First-principles data

We ran r2SCAN+rVV10 on the reaction N-H* + Ru(EtCp)2 → N-Ru(EtCp)* + EtCpH (Ru(EtCp)2 = bis(ethylcyclopentadienyl)ruthenium) at a full inhibitor layer of trichloro(propyl)silane (bound by Si(nPr)Cl3 + H* → SiC3H7Cl2* + HCl; 2.6 per nm²), less one molecule per cell, on a-Si₃N₄ surface bearing 4.3 NH₂ groups and 4.3 NH groups per nm² (1.16 nm² cell) (remark: one patch of a glass that a learned potential made; the slab has a lower form) and found that its qB(reacting N, TS) from Bader charge analysis is -1.60 e, its qB(reacting H, TS) from Bader charge analysis is 0.32 e, its qB(reacting Ru, TS) from Bader charge analysis is 0.76 e and its qB(reacting C, TS) from Bader charge analysis is -0.19 e.
When the etch step *GaF + HF(g) → *GaF-F + H (on 1 N) (HF splitting its H-F bond) on GaN(0001), with three F for every four top Ga atoms (at a site where one N atom starts bonded to Ga at 1.95, Ga at 1.95, Ga at 1.95, Ga at 1.97 Å, 1.05 nm² cell) is calculated with r2SCAN+rVV10 (remark: the polar slab has an unscreened field; the saddle covers only a later part of the step), the Bader charge of the reacting N atom in the activated complex is -1.68 e, the Bader charge of the reacting Ga atom in the activated complex is 1.81 e, the Bader charge of the reacting F atom in the activated complex is -0.71 e and the Bader charge of the reacting H atom in the activated complex is 0.60 e.
When the reaction [C6H17N2Si]* + Mo(cht)(CO)3 → [C6H17N2Si]Mo(cht)(CO)2* + CO (Mo(cht)(CO)3 = tricarbonyl(cycloheptatriene)molybdenum) at a full inhibitor layer of bis(dimethylamino)dimethylsilane (bound by SiMe2(NMe2)2 → SiC6H17N2* + ½ H2; 2.0 per nm²) on bare Mo(110) surface (1.54 nm² cell) is calculated with r2SCAN+rVV10 (remark: an unconfirmed saddle), the qB(reacting N, TS) from Bader charge analysis is -1.43 e, the qB(reacting Mo, TS) from Bader charge analysis is 1.41 e and the qB(reacting C, TS) from Bader charge analysis is 1.02 e.